{"compound": "NiCu9", "space_group": "#187", "system": "+2% uniaxial strain along [11-20], other dimensions held", "method": "PBEsol", "remark": "doubtful", "strain energy Es [meV atom⁻¹]": 3.501}
{"compound": "CuAlAsCl", "space_group": "#160", "system": "+1.2% biaxial strain in the (0001) plane", "method": "PET-OMat-S (machine-learned potential)", "strain energy Es [meV atom⁻¹]": 2.228, "avg. in-plane stress (+ = tension) [GPa]": 1.293}
{"compound": "ordered W0.5Mo0.5", "space_group": "#10", "system": "+3% biaxial strain in the (001) plane", "method": "EAM (force field)", "strain energy Es [meV atom⁻¹]": 42.61, "avg. in-plane stress (+ = tension) [GPa]": 13.86}
{"compound": "HgZn5S4Se2", "space_group": "#8", "system": "+0.5% biaxial strain in the (001) plane", "method": "Stillinger-Weber (force field)", "strain energy Es [meV atom⁻¹]": 0.440, "avg. in-plane stress (+ = tension) [GPa]": 0.646}
{"compound": "ordered MoS0.5SeTe0.5", "space_group": "#156", "system": "-2.25% uniaxial strain along [0001], other dimensions held", "method": "MACE-MPA-0+D3(BJ) (machine-learned potential)", "strain energy Es [meV atom⁻¹]": 2.041, "stress along the uniaxial loading direction (positive for tension) [GPa]": -1.510}
{"compound": "ordered MgSn0.5Si0.5O3", "space_group": "#146", "system": "+1.2% uniaxial strain along [0001]", "method": "MACE-MPA-0+D3(BJ) (machine-learned potential)", "strain energy Es [meV atom⁻¹]": 1.155, "stress along the uniaxial loading direction (positive for tension) [GPa]": 2.982}
{"compound": "HfSnO4", "space_group": "Cmmm", "system": "+3% uniaxial strain along [100], other dimensions held", "method": "PET-MAD-S 1.6 (machine-learned potential)", "strain energy Es [meV atom⁻¹]": 13.27, "stress along the uniaxial loading direction (positive for tension) [GPa]": 11.04}
{"compound": "33R-carborundum", "system": "-1% uniaxial strain along [1-100]", "method": "PET-MAD-S 1.6+D3(BJ) (machine-learned potential)", "strain energy Es [meV atom⁻¹]": 1.351, "stress along the uniaxial loading direction (positive for tension) [GPa]": -4.291}
{"compound": "HfPtSSe3", "system": "freestanding sheet, +1% biaxial strain in its plane", "method": "PBE", "strain energy Es [meV atom⁻¹]": 1.920, "mean in-plane stress (σxx + σyy)/2 (negative in compression) [N/m]": 0.796}
{"compound": "ordered W0.5Mo0.5O3", "system": "freestanding sheet, -2% biaxial strain in its plane", "method": "PET-OMAD-S (machine-learned potential)", "remark": "doubtful", "strain energy Es [meV atom⁻¹]": 10.94, "mean in-plane stress (σxx + σyy)/2 (negative in compression) [N/m]": -5.393}
{"compound": "silver bismuth sulphide", "space_group": "#166", "system": "+3.6% uniaxial strain along [11-20], other dimensions held", "method": "PBEsol", "strain energy Es [meV atom⁻¹]": 9.069, "stress along the uniaxial loading direction (positive for tension) [GPa]": 3.715}
{"compound": "cadmium dichloride", "system": "freestanding sheet, -1% biaxial strain in its plane", "method": "PW91", "strain energy Es [meV atom⁻¹]": 1.391, "mean in-plane stress (σxx + σyy)/2 (negative in compression) [N/m]": -0.389}
{"compound": "TiSnS4", "space_group": "P-3m1", "system": "+1.6% biaxial strain in the (0001) plane, other dimensions held", "method": "PBE+D3(BJ)", "strain energy Es [meV atom⁻¹]": 5.029, "avg. in-plane stress (+ = tension) [GPa]": 2.559}
{"compound": "ditantalum pentoxide", "space_group": "#65", "system": "+2% biaxial strain in the (100) plane, other dimensions held", "method": "PBEsol", "strain energy Es [meV atom⁻¹]": 18.73, "avg. in-plane stress (+ = tension) [GPa]": 10.78}
{"compound": "ScIn2GaO6", "space_group": "#146", "system": "-1.5% biaxial strain in the (10-10) plane", "method": "SevenNet-l3i5 (machine-learned potential)", "strain energy Es [meV atom⁻¹]": 4.145, "avg. in-plane stress (+ = tension) [GPa]": -3.687}
{"compound": "Cr3FeSi4", "space_group": "#146", "system": "+1.2% biaxial strain in the (0001) plane", "method": "MACE-MPA-0 (machine-learned potential)", "strain energy Es [meV atom⁻¹]": 3.867, "avg. in-plane stress (+ = tension) [GPa]": 4.176}